amorphous InGaZnO<sub>4</sub> generated with a cooling rate of 270 K/ps, O atom (bonded to 1 In and 3 Zn; 3.70 Å from the defect) at an O vacancy holding one H (charge -1; as H on metal; the missing O was bonded to 2 In and 1 Ga; nearest metals Zn at 1.7 Å, In at 2.0 Å, In at 2.5 Å, Zn at 3.0 Å and Ga at 3.5 Å); r2SCAN (remark: not checked against measurements; a learned potential made the glass; it may ionize in a larger cell; metals trap two of the electrons, and in HSE06 such forms are almost never as stable as charge +1; without the cell's charged background, about 0.2 eV higher per unit of positive charge; with the core hole its sign may differ); initial-state chemical shift of the O 1s binding energy from its mean in the defect-free film: -0.08 eV; initial-state oxygen 1s core-electron binding energy minus that of the same atom without the defect: -0.48 eV